Compound	Space group	System	Theory	N(E) within ~0.4 eV of E<sub>F</sub> [states/eV per atom]
YGeS	I4/mmm	indium-for-germanium substitution, on 1 of 10 sublattice sites	DFT-HSE06	0.280